1. Cd₄(SH)S₃Cl(001) in P2₁/m, #11: r²SCAN+rVV10 semilocal ionisation potential IP = E_vac − E_V 6.17 eV, electron affinity at the semilocal level 4.18 eV
2. TlCuZn₁₂S₁₄(32̄1̄8) in R3, #146, against: water: DFT-r2SCAN semilocal ionisation potential IP = E_vac − E_V 5.49 eV, electron affinity at the semilocal level 4.56 eV
3. CaSc2O4 in Pnma, (010) surface: DFT-r2SCAN semilocal ionisation potential IP = E_vac − E_V 5.26 eV, electron affinity at the semilocal level 1.23 eV
4. AgAlF6 in R-3, (01-12) surface: r²SCAN+rVV10 (remark: about 0.9 eV more on a face of like energy) semilocal ionisation potential IP = E_vac − E_V 9.51 eV, electron affinity at the semilocal level 8.15 eV
5. SrH₂S₄(100) in P2₁, #4: r²SCAN+rVV10 semilocal ionisation potential IP = E_vac − E_V 5.06 eV, electron affinity at the semilocal level 3.07 eV
6. gallium oxide (Ga₂O₃) in R3̄m, #166, (0001) surface: r²SCAN+rVV10 (remark: the crystal distorts in a learned potential) semilocal ionisation potential IP = E_vac − E_V 8.37 eV, electron affinity at the semilocal level 5.23 eV; vs measured: Ga2O3 (β): electron affinity = 4 eV (bulk)
7. KBa₂AsO(121) in Pnma, #62: r²SCAN+rVV10 (remark: about 0.3 eV less on a face of like energy) semilocal ionisation potential IP = E_vac − E_V 1.97 eV, electron affinity at the semilocal level 0.92 eV
8. NiFeZr₈Ru₇Te₈(110) in F4̄3m, #216: r²SCAN+rVV10 (remark: a learned potential puts a cut that couldn't be used 0.15 J/m² lower) semilocal ionisation potential IP = E_vac − E_V 3.64 eV, electron affinity at the semilocal level 3.21 eV
9. AgHfF₇(101) in P2₁, #4: r²SCAN+rVV10 (remark: a learned potential puts a cut that couldn't be used 0.09 J/m² lower) semilocal ionisation potential IP = E_vac − E_V 9.62 eV, electron affinity at the semilocal level 8.41 eV
10. Ca2MgTaO5F in Pc, (010) surface, against: SiC: DFT-r2SCAN (remark: a learned potential puts a cut that couldn't be used 0.12 J/m² lower) semilocal ionisation potential IP = E_vac − E_V 7.30 eV, electron affinity at the semilocal level 2.17 eV
11. Ta₄V₂Re₄O₂₉(0001) in R32, #155: r²SCAN+rVV10 (remark: the crystal distorts in a learned potential) semilocal ionisation potential IP = E_vac − E_V 9.31 eV, electron affinity at the semilocal level 7.76 eV
12. LiPrO2 in P21/c, (11-1) surface, against: Si: r²SCAN+rVV10 (remark: about 0.4 eV more on a face of like energy; 4f levels left out) semilocal ionisation potential IP = E_vac − E_V 4.28 eV, electron affinity at the semilocal level 0.34 eV
13. WMoO6 in P21/m, (001) surface: r²SCAN+rVV10 semilocal ionisation potential IP = E_vac − E_V 8.91 eV, electron affinity at the semilocal level 6.95 eV
14. MgMo₃F₂₀(010) in P2₁/c, #14: r²SCAN+U+rVV10 semilocal ionisation potential IP = E_vac − E_V 9.22 eV, electron affinity at the semilocal level 6.69 eV
15. Mg₃ZnO₃(OH)F(0001) in P3̄m1, #164: r²SCAN+rVV10 semilocal ionisation potential IP = E_vac − E_V 8.95 eV, electron affinity at the semilocal level 7.85 eV
16. vanadium pentoxide (V₂O₅) in P4₂/m, #84, (110) surface: r²SCAN+rVV10 semilocal ionisation potential IP = E_vac − E_V 8.59 eV, electron affinity at the semilocal level 6.93 eV; vs measured: V2O5 (Pmmn): electron affinity = 6.46 eV
17. Ga₁₆V₂O₂₉(0001) in P321, #150: r²SCAN+rVV10 semilocal ionisation potential IP = E_vac − E_V 9.41 eV, electron affinity at the semilocal level 5.97 eV
18. barium hexafluorostannate (BaSnF₆) in R3̄, #148, (112̄0) surface, atoms: as cut, against: Si: r²SCAN+rVV10 semilocal ionisation potential IP = E_vac − E_V 10.02 eV, electron affinity at the semilocal level 3.66 eV
19. TiSnMoO₇(001) in P2₁/c, #14: r²SCAN+rVV10 semilocal ionisation potential IP = E_vac − E_V 8.42 eV, electron affinity at the semilocal level 6.66 eV
20. Li₂MgGeSe₄(010) in Pmn2₁, #31, against: water: r²SCAN+rVV10 semilocal ionisation potential IP = E_vac − E_V 5.92 eV, electron affinity at the semilocal level 3.67 eV
21. InNHF in Pmn21, (120) surface: r²SCAN+rVV10 (remark: a learned potential puts a cut that couldn't be used 0.19 J/m² lower) semilocal ionisation potential IP = E_vac − E_V 6.51 eV, electron affinity at the semilocal level 5.00 eV
22. silver niobate (AgNbO₃) in P2₁/c, #14, (001) surface, against: water: DFT-r2SCAN (remark: about 1.1 eV more on a face of like energy) semilocal ionisation potential IP = E_vac − E_V 6.72 eV, electron affinity at the semilocal level 4.79 eV
23. Cs₄Na₃CaSbTe₃(001) in C2/m, #12: r²SCAN+rVV10 semilocal ionisation potential IP = E_vac − E_V 2.20 eV, electron affinity at the semilocal level 0.31 eV
24. LiHoTe2 in Fd-3m, (100) surface, against: TiO2: r²SCAN+rVV10 (remark: 4f levels left out) semilocal ionisation potential IP = E_vac − E_V 4.97 eV, electron affinity at the semilocal level 3.77 eV